DFT results

compound & space group & functional & remark & result \\
\hline
Ga$_{4}$ZnMgO$_{8}$ & F-43m & MACE-MPA-0 (machine-learned potential) & without LO-TO splitting & highest optical phonon frequency at Γ 651 1/cm \\
Ge$_{2}$Si$_{5}$C$_{5}$ & Cm & r2SCAN+rVV10 & doubtful: it includes the strain energy of another functional's geometry & formation enthalpy 0.56 eV per atom \\